{"compound": "hydroxylated monoclinic HfO2(-111), with 2.3 terminal OH and 2.3 bridging OH per nm²", "system": "C atom (bonded to 3 H and C) of intact adsorbed RuCpEt(CO)2, coverage 0.76 per nm²", "method": "r2SCAN ΔSCF on r2SCAN+rVV10 geometries", "remark": "not checked against measurements", "core-level C 1s binding-energy shift (relative to C bonded to 3 H and C in gaseous RuCpEt(CO)2) [eV]": -0.42, "initial-state part of the C 1s shift (relative to C bonded to 3 H and C in gaseous RuCpEt(CO)2) [eV]": 0.61, "final-state (screening) part of the C 1s shift (relative to C bonded to 3 H and C in gaseous RuCpEt(CO)2) [eV]": -1.03}
{"compound": "dried amorphous SiO2, with strained, exposed Si and 1.4 free OH per nm²", "system": "C atom (bonded to 3 H and N; one of 6 alike) of intact adsorbed SiH(NMe2)3, coverage 0.69 per nm²", "method": "PBEsol ΔSCF on r2SCAN+rVV10 geometries", "remark": "not checked against measurements; one small patch, and a learned potential made the glass; the surface is metastable, as it has a lower form; at best metastable, as a reacted form is lower", "ΔBE(C 1s) vs. C bonded to 3 H and N in SiH(NMe2)3(g) [eV]": 0.85}
{"compound": "uncovered (111) face of iridium", "system": "C atom (in CO; bonded to O, and to Ir of the surface) of reacted Co(CO)3(NO) (split into C2CoNO3 (on Ir) and CO (on Ir)), surface coverage 0.98 nm⁻²", "method": "PBEsol ΔSCF on r2SCAN+rVV10 geometries", "remark": "not checked against measurements; other products may be lower", "C 1s BE shift (adsorbate-free surface WF added, ref. C bound to O and Co in Co(CO)3(NO) gas) [eV]": -2.04}
{"compound": "clean cubic TaN(100) in a distorted geometry", "system": "C atom (in C12H30N4W; bonded to 3 H and C; one of 6 alike) of reacted W(NtBu)2(NMe2)2 (split into C10H24N3W (on N and Ta) and C2H6N (on Ta)), surface coverage 0.65 nm⁻²", "method": "RPBE ΔSCF on r2SCAN+rVV10 geometries", "remark": "not checked against measurements; the thin slab distorts; the surface is metastable, as it has a lower form; the slab is probably too thin, so it may be 0.4 eV off; other products may be lower; the hole is probably overscreened in this small cell", "core-level C 1s binding-energy shift (relative to C bonded to 3 H and C in gaseous W(NtBu)2(NMe2)2, after adding the adsorbate-free surface's work function) [eV]": -1.20}
{"compound": "uncovered (111) face of aluminum", "system": "C atom (in C2H5; bonded to 2 H and C, and to Al of the surface) of reacted GaEt3 (split into C4H10Ga (on Al) and C2H5 (on Al)), surface coverage 0.91 nm⁻²", "method": "RPBE ΔSCF on r2SCAN+rVV10 geometries", "remark": "not checked against measurements; other products may be lower", "core-level C 1s binding-energy shift (relative to C bonded to 2 H, C and Ga in gaseous GaEt3, after adding the adsorbate-free surface's work function) [eV]": -2.26}
{"compound": "Si0.5Ge0.5(100)-(2×1):H with one H per dimer atom", "system": "C atom (in C4H10AlO; bonded to 3 H and C; one of 2 alike) of the adsorbed product of the step Si-H* + AlMe2(OiPr) → Si-AlMe(OiPr)* + CH4, surface coverage 0.82 nm⁻²", "method": "HSE06 ΔSCF on r2SCAN+rVV10 geometries", "remark": "not checked against measurements; one random arrangement of the alloy; the product may have lower forms", "C 1s CLS (zero at C attached to 3 H and C in gas-phase Me2AlOiPr) [eV]": -1.03}
{"compound": "bare monoclinic ZrO2(-111)", "system": "C atom (in C4H9S; bonded to 2 H, C and S) of reacted BuSH (split into C4H9S (on Zr) and H (on O)), coverage 0.75 per nm²", "method": "PBEsol ΔSCF on r2SCAN+rVV10 geometries", "remark": "not checked against measurements; other products may be lower", "core-level C 1s binding-energy shift (relative to C bonded to 2 H, C and S in gaseous BuSH) [eV]": -1.36}
{"compound": "pristine TiN (100) facet", "system": "C atom (bonded to 3 H and Al; one of 2 alike) of intact adsorbed AlHMe2, surface coverage 0.86 nm⁻²", "method": "RPBE ΔSCF on r2SCAN+rVV10 geometries", "remark": "not checked against measurements; the hole is probably overscreened in this small cell", "core-level C 1s binding-energy shift (relative to C bonded to 3 H and Al in gaseous AlHMe2, after adding the adsorbate-free surface's work function) [eV]": -2.44}